Calculations on rhombohedral Zn2TiSnO6 in R3, No. 146 with rigid-ion Morse (force field) yield a volume of 10.6 Å³/atom.
With MACE-MPA-0 (machine-learned potential), we obtain for Ta8Ru in I4/mmm a volume of 17.7 Å³/atom.